First-principles data

Crystal & Case & Functional & Remark & Molecular adsorption energy (negative if bound) [eV] \\
\hline
bare TiN(100) & H2 adsorbed on a full inhibitor layer of 1,2,4-triazole (bound by triazole → C2H2N3* + ½ H2; 5.6 per nm²), 1.78 nm² cell & r2SCAN+rVV10 & this method missed its lab check on layers' densities and losses & -0.06 \\
amorphous SiO2 with 4.1 OH per nm² & H2O adsorbed on a full inhibitor layer of butyl(dimethylamino)dimethylsilane (bound by SiMe2(nBu)(NMe2) + H* → SiC6H15* + C2H7N; 2.1 per nm²), 1.45 nm² cell & rev-vdW-DF2//r2SCAN+rVV10 & r2SCAN+rVV10 missed its lab check on layers' densities and losses; one patch of a glass that a learned potential made; the slab has a lower form & -0.43 \\
bare W(110) slab & HfCl4 adsorbed on a full inhibitor layer of butanethiol (bound by BuSH → C4H9S* + ½ H2; 6.1 per nm²), less one molecule per cell,, cell footprint 1.48 nm² & optB88-vdW//r2SCAN+rVV10 & not checked against measurements; the reference layer relaxed to a lower form & -0.59 \\
bare Cu(111) slab & dicobalt hexacarbonyl tert-butylacetylene adsorbed on a full inhibitor layer of aniline (bound by aniline → C6H6N* + ½ H2; 5.4 per nm²), cell footprint 1.48 nm² & r2SCAN+rVV10 & not checked against measurements & -0.67 \\
amorphous HfO₂ with 6.7 OH/nm² & tetrakis(dimethylamido)hafnium adsorbed on a full inhibitor layer of benzoic acid (bound by PhCOOH + OH* → C7H5O2* + H2O; 5.0 per nm²), cell footprint 1.19 nm² & optB88-vdW//r2SCAN+rVV10 & not checked against measurements; one patch of a glass that a learned potential made & -1.01 \\
bare Ru(0001) & tricarbonyl(trimethylenemethane)ruthenium adsorbed on a full inhibitor layer of butylamine (bound by BuNH2 → C4H10N* + ½ H2; 2.5 per nm²), 1.57 nm² cell & r2SCAN+rVV10 & not checked against measurements; it binds more strongly between the inhibitors & -0.63 \\